## Ga$_5$AlAs$_2$Sb$_4$ (Pmm2, No. 25), Bi$_{Sb}$ center (site 4 of 4), site fraction 1/8
DFT (PBEsol) results
substitution energy: 0.50 eV

## NbPdTe$_2$ (P2$_1$/c, No. 14)
r2SCAN+D3(BJ) results
volume: 24.3 Å³ per atom

## YRhPO (P4/nmm, No. 129), (100) facet, t$_{film}$ = 7.8 Å
DFT (LDA) results
density of states within about 0.2 eV of the Fermi level: 0.234 states/eV per atom

## Cs$_2$NbSeCl$_5$ (I4mm, No. 107)
PET-OMAD-S+D3(BJ) (machine-learned potential) results
elastic constant C44: 12.11 GPa
Poisson's ratio (Hill average): 0.282
longitudinal speed of sound in a polycrystal: 2.729 km/s
transverse speed of sound in a polycrystal: 1.504 km/s
elastic Debye temperature: 165.0 K